DFT results

[DFT-PBEsol] Co (P6_3/mmc, #194), pulled along [0001] under a steady isostatic pressure of 8 GPa, otherwise free to deform, stress and strain zeroed after pressurization (remark: past the first instability in PBEsol): transverse strain (perpendicular to the load and to [2-1-10], at 12.5% tensile strain) = -2.0 %, transverse strain (perpendicular to the load and to [2-1-10], at 15% tensile strain) = -2.3 %, transverse strain (perpendicular to the load and to [2-1-10], at 17.5% tensile strain) = -2.6 %, transverse strain (perpendicular to the load and to [2-1-10], at 20% tensile strain) = -2.8 %, transverse strain (perpendicular to the load and to [2-1-10], at 22.5% tensile strain) = -3.1 %, transverse strain (perpendicular to the load and to [2-1-10], at 25% tensile strain) = -3.3 %
[DFT-r2SCAN] BAs (F-43m, #216), tensile loading in the [211] direction, uniaxial stress state: transverse strain (perpendicular to the load and to [01-1], at 1% tensile strain) = -0.1 %, transverse strain (perpendicular to the load and to [01-1], at 2.5% tensile strain) = -0.2 %, transverse strain (perpendicular to the load and to [01-1], at 5% tensile strain) = -0.5 %, transverse strain (perpendicular to the load and to [01-1], at 7.5% tensile strain) = -0.7 %, transverse strain (perpendicular to the load and to [01-1], at 10% tensile strain) = -0.9 %, transverse strain (perpendicular to the load and to [01-1], at 12.5% tensile strain) = -1.1 %
[DFT-r2SCAN] AlSb (F-43m, #216), tensile loading in the [100] direction, uniaxial stress state: transverse strain (perpendicular to the load and to [010], at 1% tensile strain) = -0.3 %, transverse strain (perpendicular to the load and to [010], at 2.5% tensile strain) = -0.8 %, transverse strain (perpendicular to the load and to [010], at 5% tensile strain) = -1.5 %, transverse strain (perpendicular to the load and to [010], at 7.5% tensile strain) = -2.1 %, transverse strain (perpendicular to the load and to [010], at 10% tensile strain) = -2.7 %, transverse strain (perpendicular to the load and to [010], at 12.5% tensile strain) = -3.2 %
[DFT-r2SCAN] W (Im-3m, #229), periodically ordered alloy containing 1 Zr_W per 16 W lattice sites, neutral W15Zr supercell, space group Pm-3m, uniaxial tension along [100], transverse stresses relaxed: transverse strain (along [010], at 1% tensile strain) = -0.3 %, transverse strain (along [010], at 2.5% tensile strain) = -0.6 %, transverse strain (along [010], at 5% tensile strain) = -1.3 %, transverse strain (along [010], at 7.5% tensile strain) = -2.0 %, transverse strain (along [010], at 10% tensile strain) = -2.7 %, transverse strain (along [010], at 12.5% tensile strain) = -3.4 %
[DFT-r2SCAN] Si (Fd-3m, #227), periodically ordered alloy containing 1 Se_Si per 16 Si lattice sites, charge-neutral Si15Se cell with R3m symmetry, under [111] uniaxial tensile stress, remaining stresses zero (remark: the cell distorts with no load, and only one orientation of that was followed; a metastable form, as the cell has a lower one with no load): transverse strain (perpendicular to the load and to [1-10], at 15% tensile strain) = -2.0 %, transverse strain (perpendicular to the load and to [1-10], at 16.3% tensile strain) = -2.0 %, transverse strain (perpendicular to the load and to [1-10], at 17.5% tensile strain) = -2.0 %, transverse strain (perpendicular to the load and to [1-10], at 18.1% tensile strain) = -2.0 %, transverse strain (perpendicular to the load and to [1-10], at 18.8% tensile strain) = -1.9 %, transverse strain (perpendicular to the load and to [1-10], at 20% tensile strain) = -1.8 %
[DFT-r2SCAN] RuSi (Pm-3m), under a constant hydrostatic pressure of 4 GPa, in tension along [111], other stresses relaxed, stress and strain counted from the hydrostatic state (remark: past the first instability in r2SCAN): transverse strain (perpendicular to the load and to [1-10], at 10% tensile strain) = -2.9 %, transverse strain (perpendicular to the load and to [1-10], at 12.5% tensile strain) = -3.5 %, transverse strain (perpendicular to the load and to [1-10], at 15% tensile strain) = -4.0 %, transverse strain (perpendicular to the load and to [1-10], at 17.5% tensile strain) = -4.6 %, transverse strain (perpendicular to the load and to [1-10], at 20% tensile strain) = -5.2 %, transverse strain (perpendicular to the load and to [1-10], at 22.5% tensile strain) = -5.7 %
[r²SCAN+rVV10] BN (P63/mmc), layered hexagonal structure, in tension along [2-1-10], other stresses relaxed (remark: past the first instability in r2SCAN+rVV10): transverse strain (perpendicular to the load and to [0001], at 40% tensile strain) = -4.8 %
[DFT-r2SCAN] CoSi (P2_13, #198), B20 structure, tension along [110], transverse stresses relaxed: transverse strain (along [001], at 13.2% tensile strain) = -3.1 %, transverse strain (along [001], at 15% tensile strain) = -3.4 %
[DFT-r2SCAN] Mo (Im-3m), ordered alloy with Hf on 1 of 16 Mo sites, neutral Mo15Hf cell of symmetry Pm-3m, in tension along [100], other stresses relaxed: transverse strain (along [010], at 1% tensile strain) = -0.3 %, transverse strain (along [010], at 2.5% tensile strain) = -0.6 %, transverse strain (along [010], at 5% tensile strain) = -1.3 %, transverse strain (along [010], at 7.5% tensile strain) = -1.8 %, transverse strain (along [010], at 10% tensile strain) = -2.5 %, transverse strain (along [010], at 12.5% tensile strain) = -3.2 %
[DFT-r2SCAN] Al3Ru2 (I4/mmm, #139), structure type Os2Al3, tensile axis ∥ [110], other σij = 0: transverse strain (perpendicular to the load and to [001], at 1% tensile strain) = -0.2 %, transverse strain (perpendicular to the load and to [001], at 2.5% tensile strain) = -0.4 %, transverse strain (perpendicular to the load and to [001], at 5% tensile strain) = -0.8 %, transverse strain (perpendicular to the load and to [001], at 7.5% tensile strain) = -1.1 %
[DFT-r2SCAN] Cu (Fm-3m, #225), periodically ordered alloy containing 1 Rh_Cu per 16 Cu lattice sites, neutral Cu15Rh cell of space group Im-3m, uniaxial tension along [110], other stress components relaxed: transverse strain (along [001], at 1% tensile strain) = -0.8 %, transverse strain (along [001], at 2.5% tensile strain) = -2.1 %, transverse strain (along [001], at 5% tensile strain) = -4.4 %, transverse strain (along [001], at 6.2% tensile strain) = -5.7 %, transverse strain (along [001], at 7.5% tensile strain) = -7.1 %, transverse strain (along [001], at 8.8% tensile strain) = -8.6 %
[DFT-r2SCAN] InAs (F-43m), in tension along [211], other stresses relaxed: transverse strain (along [01-1], at 15% tensile strain) = -3.4 %, transverse strain (along [01-1], at 17.5% tensile strain) = -3.7 %, transverse strain (along [01-1], at 20% tensile strain) = -3.9 %, transverse strain (along [01-1], at 21.2% tensile strain) = -3.9 %, transverse strain (along [01-1], at 22.5% tensile strain) = -3.7 %
[DFT-r2SCAN] Pt2Si (I4/mmm), in tension along [001], other stresses relaxed (remark: past the first instability in r2SCAN): transverse strain (perpendicular to the load and to [100], at 17.5% tensile strain) = -4.0 %, transverse strain (perpendicular to the load and to [100], at 20% tensile strain) = -4.4 %, transverse strain (perpendicular to the load and to [100], at 22.5% tensile strain) = -4.8 %, transverse strain (perpendicular to the load and to [100], at 25% tensile strain) = -5.1 %, transverse strain (perpendicular to the load and to [100], at 27.5% tensile strain) = -5.4 %, transverse strain (perpendicular to the load and to [100], at 30% tensile strain) = -5.7 %
[DFT-r2SCAN] TiN (Fm-3m, #225), periodically ordered alloy containing 1 Mo_Ti per 8 Ti lattice sites, neutral Ti7MoN8 cell of symmetry Fm-3m, in tension along [100], other stresses relaxed: transverse strain (along [010], at 15% tensile strain) = -2.2 %, transverse strain (along [010], at 17.5% tensile strain) = -2.5 %
[DFT-r2SCAN] CdS (P6_3mc, #186), hexagonal wurtzite, tensile loading parallel to [10-10], cell otherwise free to deform: transverse strain (along [-12-10], at 1% tensile strain) = -0.5 %, transverse strain (along [-12-10], at 2.5% tensile strain) = -1.2 %, transverse strain (along [-12-10], at 5% tensile strain) = -2.2 %, transverse strain (along [-12-10], at 7.5% tensile strain) = -3.1 %, transverse strain (along [-12-10], at 10% tensile strain) = -3.9 %, transverse strain (along [-12-10], at 12.5% tensile strain) = -4.5 %
[DFT-r2SCAN] AlMo3 (Pm-3n, #223), structure type Cr3Si, tensile axis ∥ [110], other σij = 0: transverse strain (perpendicular to the load and to [001], at 1% tensile strain) = -0.4 %, transverse strain (perpendicular to the load and to [001], at 2.5% tensile strain) = -0.9 %, transverse strain (perpendicular to the load and to [001], at 5% tensile strain) = -1.8 %, transverse strain (perpendicular to the load and to [001], at 7.5% tensile strain) = -2.6 %, transverse strain (perpendicular to the load and to [001], at 10% tensile strain) = -3.3 %, transverse strain (perpendicular to the load and to [001], at 12.5% tensile strain) = -4.1 %
[DFT-r2SCAN] ZnSe (F-43m, #216), tensile loading in the [111] direction, uniaxial stress state: transverse strain (along [1-10], at 13.6% tensile strain) = -2.0 %, transverse strain (along [1-10], at 15% tensile strain) = -1.9 %, transverse strain (along [1-10], at 17.5% tensile strain) = -1.5 %
[DFT-r2SCAN] Ru (P63/mmc), ordered alloy with Cd on 1 of 16 Ru sites, neutral Ru15Cd cell of symmetry P-6m2, in tension along [0001], other stresses relaxed (remark: run without spin, though a magnetic state lies lower at the highest stress): transverse strain (perpendicular to the load and to [2-1-10], at 15% tensile strain) = -2.8 %, transverse strain (perpendicular to the load and to [2-1-10], at 17.5% tensile strain) = -3.2 %
[DFT-r2SCAN] GaN (P63mc), ordered alloy with Si on 1 of 8 Ga sites, wurtzite structure, neutral Ga7SiN8 cell of symmetry P3m1, in tension along [0001], other stresses relaxed: transverse strain (along [2-1-10], at 1% tensile strain) = -0.2 %, transverse strain (along [2-1-10], at 2.5% tensile strain) = -0.6 %, transverse strain (along [2-1-10], at 5% tensile strain) = -1.1 %, transverse strain (along [2-1-10], at 7.5% tensile strain) = -1.5 %, transverse strain (along [2-1-10], at 10% tensile strain) = -1.8 %, transverse strain (along [2-1-10], at 11.9% tensile strain) = -2.0 %
[DFT-r2SCAN] CdTe (F-43m, #216), tensile loading in the [211] direction, uniaxial stress state: transverse strain (along [01-1], at 1% tensile strain) = -0.4 %, transverse strain (along [01-1], at 2.5% tensile strain) = -1.1 %, transverse strain (along [01-1], at 5% tensile strain) = -2.0 %, transverse strain (along [01-1], at 7.5% tensile strain) = -2.8 %, transverse strain (along [01-1], at 10% tensile strain) = -3.6 %, transverse strain (along [01-1], at 12.5% tensile strain) = -4.2 %